| Crystal | Symmetry | Case | Theory | Computed direct gap Eg,dir [eV] |
|---|---|---|---|---|
| rhombohedral CuSiAsS | R3m, #160 | (11-20) facet, 3.8 Å thick | HISS | 2.294 |
| tetragonal AgK4Cl5 | I4, #79 | - | sX-LDA | 4.630 |
| tetragonal ordered Sr0.8Ca0.2O | I4/m, #87 | (001) facet, 5.1 Å thick | N12-SX | 3.101 |
| Ba2CdB2O6 | - | (100) film, about 8 Å thick, with Ca for the outermost Ba | HSE06 | 4.092 |